r²SCAN+rVV10 predicts that the ligand transfer F* + Ga(CH3)3 → CH3* + GaF(CH3)2, which hands CH3 to a top Hf atom (originally bonded to 6 F) on (100)-oriented HfF4 surface (lateral cell area of 1.52 nm²) has a transition-state Bader charge of the reacting Hf atom of 2.81 e, a transition-state Bader charge of the reacting F atom of -0.76 e, a transition-state Bader charge of the reacting Ga atom of 1.44 e and a transition-state Bader charge of the reacting C atom of -0.52 e.
HSE06-D3(BJ)//r²SCAN+rVV10 predicts that the reaction O-H* + Ti(C5Me5)(OMe)3 → O-Ti(C5Me5)(OMe)2* + MeOH (first ligand exchange) on (101) surface of α-cristobalite SiO2 with 4.9 Q³ silanols per nm² (periodic cell with a 1.63 nm² cross section) has an energy of the slab's lowest unoccupied state relative to the vacuum level after reaction and removal of any gas-phase product of -1.29 eV.
r²SCAN predicts that Lu on Hf's site next to S on O's site in monoclinic HfO2 (space group P21/c) (charge +3, on the O site with 3 Hf at 2.04 to 2.14 Å) (remark: such values missed their lab check) has an initial-state chemical shift of the oxygen 1s binding energy for one atom 1.4 Å from the centre of the defect, referenced to the perfect lattice of 3.05 eV, an initial-state chemical shift of the oxygen 1s binding energy for one atom 2.1 Å from the centre of the defect, referenced to the perfect lattice of 0.58 eV, an initial-state chemical shift of the oxygen 1s binding energy for one atom 2.2 Å from the centre of the defect, referenced to the perfect lattice of 0.67 eV, an initial-state chemical shift of the oxygen 1s binding energy for one atom 2.8 Å from the centre of the defect, referenced to the perfect lattice of 0.55 eV, an initial-state chemical shift of the oxygen 1s binding energy for one atom 2.9 Å from the centre of the defect, referenced to the perfect lattice of 3.32 eV and an initial-state chemical shift of the oxygen 1s binding energy for one atom 3.0 Å from the centre of the defect, referenced to the perfect lattice of 0.61 eV.
r²SCAN+rVV10 gives the reaction Si-Si + CH3OH → Si-OCH3 + H-Si of one molecule with one Si-Si bond in hydrogenated amorphous silicon (a-Si:H) containing 10% hydrogen (H12Si108 supercell) (at one 2.47 Å bond picked for a low transition state, with the attacked Si bonded to 4 Si, and the leaving Si to 4 Si at angles of 102°, 104° and 135° to the bond, with the molecule beside it, before it reacts) (remark: a learned potential made the glass; other bonds change too) a Bader charge on the attacked Si atom of -0.02 e, a Bader charge q(Si) of the leaving atom of 0.08 e, a Bader charge of the oxygen from the molecule of -1.29 e and a partial charge (Bader) on the transferred H of 0.65 e.
r²SCAN with HSE06 band edges predicts that nitrogen incorporated on the oxygen sublattice (N_O) in Aurivillius-phase SrBi2Ta2O9 (space group Cmc21) (substitutional 8b site bonded to 1 Ta, mean bond length at the site 1.89 Å, chemical-potential limit that minimises the formation energy, μ_N − μ_N(elemental) = -1.03 eV, μ_O − μ_O(elemental) = -2.25 eV) (remark: not checked against measurements) has a ΔEf(q = +4) with the Fermi energy at the VBM of -3.97 eV, a ΔEf(q = +3) with the Fermi energy at the VBM of -2.41 eV, a ΔEf(q = +2) with the Fermi energy at the VBM of -0.10 eV, a ΔEf(q = +1) with the Fermi energy at the VBM of 2.03 eV, a ΔEf(q = 0) with the Fermi energy at the VBM of 3.67 eV and a ΔEf(q = -1) with the Fermi energy at the VBM of 5.14 eV.
r²SCAN+rVV10 with PBEsol's Born charges and ε∞ gives perovskite (SrHfO3)_8 containing 1 substitutional Zn at Sr positions (zero stress, Pm, pseudocubic a ≤ b ≤ c, monodomain, 0 K, clamped) (remark: not checked against measurements) a large-signal permittivity along c over ±1 MV/cm of 24.8, an induced polarization along c at 1 MV/cm of 2.11 μC/cm² and an energy-storage density W at E = 1 MV/cm (E ∥ c) of 1.05 J/cm³.
HSE06 gives the nitrogen–zinc complex (N_O–Zn_In) in bixbyite In2O3 (space group Ia-3) (charge +1, spin 1/2, on the In site with 6 O at a mean 2.19 Å, about C1 symmetry, nucleus: O with 4 In at 2.14 to 2.24 Å, 2.73 Å from the atom with the most spin) an isotropic ¹⁷O hyperfine constant A_iso of -16.1 MHz, an anisotropic ¹⁷O hyperfine coupling constant b (A∥ = a + 2b) of -6.00 MHz, a CQ(¹⁷O) of 1.71 MHz, a nuclear quadrupole coupling asymmetry η of 0.22, a local spin population from Voronoi analysis of 0.034 electrons and a s-orbital spin population in the atom's PAW sphere of 0.002 electrons.
r²SCAN predicts that interstitial O near the interface of Al2O3 on Al0.25Ga0.75N(0001) (0.5 Å into the Al0.25Ga0.75N from interface 1, the Ga face, (0001), of Al0.25Ga0.75N against Al2O3, bonded to 1 Al + 3 Ga at charge +2, bonded to 1 Al + 2 Ga at charge -2) (remark: one site in one model; a metastable level in HSE06; includes a wider rearrangement of the stack; its depth differs with its charge; the same calculation in HSE06 missed its lab check) has an energy of the 0/-1 transition level relative to the valence-band edge of Al0.25Ga0.75N of 2.45 eV.
r²SCAN+rVV10 predicts that the band of the skeletal bend at C bonded to As and three C (mixed with the rock of CH3 bonded to C; the lower in wavenumber of 2 such; 2 modes per cell) at the reacting site after the step AsH2C(CH3)3(g) → AsHC(CH3)3* + H* (at two bonded surface atoms (bare Al and bare As)) on AlAs(110) (clean surface) (lateral cell size 1.4 nm²) (remark: the product may have lower forms) has a lowest harmonic normal-mode frequency within the band of 385 1/cm and a maximum harmonic wavenumber among the band's modes of 390 1/cm.
r²SCAN predicts that an ordered alloy formed by replacing 1 out of every 16 Mo atoms with Cd in Mo (space group Im-3m) (neutral Mo15Cd supercell, space group Pm-3m) (remark: good to about 1 Å³) has a volume change per Cd atom relative to the pure host of 3.5 Å3.
r²SCAN gives an O atom (neighbours Ga at 1.89 Å (which has 4 O), In at 2.19 Å (5 O), In at 2.20 Å (5 O), In at 2.51 Å (6 O)) in amorphous In-Ga-Zn oxide (In:Ga:Zn = 10:1:1) (defect-free, quenched sample 5) (remark: not checked against measurements; a learned potential made the glass) an initial-state O 1s core-level shift (CLS) from the mean O binding energy in the defect-free film of 0.26 eV.
LAK on r²SCAN geometries gives a Zn atom (bonded to 4 O; 3.19 Å from the defect) (the higher in coupling of 2 such) at interstitial H (charge -1; as a hydroxyl; nearest metals Zn at 2.4 Å, Zn at 2.7 Å, Zn at 2.7 Å, In at 2.8 Å and In at 2.9 Å) in amorphous indium zinc oxide with an atomic In:Zn ratio of 1:3 (remark: such values missed their lab check; a learned potential made the glass; it may ionize in a larger cell; metals trap two of the electrons, and in HSE06 such forms are almost never as stable as charge +1; includes a lasting rearrangement of the glass) a ⁶⁷Zn quadrupole coupling constant (C_Q) of 15.8 MHz.
harmonic transition-state theory on optB88-vdW//rev-vdW-DF2 predicts that the dissociation of adsorbed BH into adsorbed B and H on Ir(100) (remark: the same calculation in rev-vdW-DF2 missed its lab check on barriers; the saddle is mainly another motion than the bond's breaking) has a log10 of the forward rate constant in s⁻¹ at 200 °C of 10.7, a log10 of the forward rate constant in s⁻¹ at 300 °C of 11.1, a log10 of the forward rate constant in s⁻¹ at 400 °C of 11.4 and a log10 of the backward rate constant in site⁻¹ s⁻¹ at 300 °C and unit coverages of 7.7.
RPBE+D4 predicts that As-for-Si substitution at the commensurate interface of tetragonal MoSi2(110) with two-layer graphene (0.71 nm² per solute atom, 4:13 coincidence of surface unit cells, 13.9° in-plane rotation, strain in graphene of 2.1% and 1.8%) (remark: the same calculation in r2SCAN missed its lab check; an idealized interface, with no sites tried inside the graphene) has a Rice-Wang strengthening energy per solute atom (positive = strengthening, negative = embrittling), solute remaining on the MoSi2 surface of 0.07 eV.
LC-ωPBE-D3(BJ)/SMD//B3LYP-D4 predicts that the aqueous cleavage of the Si-O bond of SiH(SiH3)2-OH (a cluster model of silicon) by OH⁻ (3 added explicit waters, c(etchant) = 1 mol/L, along the associative path) (remark: this method missed its lab check; the change with temperature is unreliable) has a common logarithm of the transition-state theory (TST) rate per bond per second in 1 molar etchant at 80 °C of 5.0.
RPBE//rev-vdW-DF2 gives the reaction Hf(CH3OH)(MeCp)2N* → Hf(MeCp)2N* + CH3OH* on Hf/N-terminated HfN(100) an ETS − EIS, with the adsorbed reactant as initial state of 0.09 eV.